| Compound | Space group | Case | Functional | DOS within ~0.2 eV of E_F [states/eV per atom] | Average electron speed at the Fermi level [10⁵ m/s] |
|---|---|---|---|---|---|
| YCd3 | Fm-3m | at 3 GPa | r2SCAN+rVV10 | 0.286 | 9.264 |